Simulation summary

Compound  Symmetry  System  Theory  Result
Hf15N16  Im-3m  -  r²SCAN  volume per atom 12 Å3/atom
Li10Be3O8  P2/c  neutral missing Be atom (VBe), Be-rich conditions  r²SCAN  formation energy 7.8 eV